First-principles data

| Compound | System | Method | Remark | Result |
|---|---|---|---|---|
| Mo adatom on pseudomorphic 2 ML W/Ta(110) | - | transition-state theory on r²SCAN+rVV10 | not checked against measurements; the added element's arrangement is assumed | k_hop per path along the easiest direction (T = 25 °C) 0.012 s⁻¹; k_hop per path along the easiest direction (T = 100 °C) 8.2 s⁻¹; k_hop per path along the easiest direction (T = 250 °C) 14000 s⁻¹; k_hop per path along the easiest direction (T = 400 °C) 910000 s⁻¹ |
| 180° DW on (010) in o-HfO2 (Pca21) | with the tetragonal pattern reversed and the polar layers in register, which is locally Pbca, strained across the polar axis by 0% along a and +1.5% along b | r²SCAN+rVV10 | not checked against measurements | calculated band gap (of a single domain, on the supercell's k-mesh) 4.96 eV; calculated band gap (with the walls, on the supercell's k-mesh) 4.86 eV; ΔE_VBM relative to a single domain 0.00 eV; conduction band minimum relative to that of a single domain -0.11 eV |
| bond scission in a free La(NH2)2 molecule to form La(NH2) and NH2 | - | ωB97M-V//ωB97X-D3(BJ) | not checked against measurements | bond dissociation energy (BDE) at 0 K 3.79 eV |
| polar orthorhombic ZrO2 (space group 29) with cation-site Sc at 6.25% and compensating O vacancies on 1.56% of the O sublattice | (111) film at 0% biaxial strain, one quasi-random Zr30Sc2O63 cell, uniform polarization reversal through the tetragonal structure | r²SCAN | the same calculation in r2SCAN+rVV10 missed its lab check; real films switch at far lower fields | intrinsic switching field from the maximum slope of the energy path, forward 8.7 MV/cm; intrinsic coercive field for backward switching, from the steepest slope of the energy path 7.7 MV/cm |